Simulation summary

formula	symmetry	theory	remark	Pugh's ratio B/G	speed of sound (longitudinal) [km/s]	speed of sound (transverse waves) [km/s]	mean sound velocity v$_{m}$ [km/s]	T$_{Debye}$ [K]	minimum lattice thermal conductivity [W/mK]
La2Ru2Zn2C	C2/m	r2SCAN meta-GGA	metallic, and in good metals electrons carry most of the heat	2.65	4.08	2.04	2.29	255	0.63
beta-VO(SO4)	Pnma	r2SCAN+U	-	1.41	6.11	3.69	4.08	534	1.5
S$_{8}$Sc$_{3}$Y$_{5}$	#166	r2SCAN meta-GGA	metallic, and in good metals electrons carry most of the heat	2.02	6.20	3.39	3.78	415	0.98
Ca$_{2}$Ga$_{3}$Pt$_{4}$Y	#115	r2SCAN meta-GGA	metallic, and in good metals electrons carry most of the heat	3.79	3.78	1.67	1.88	206	0.54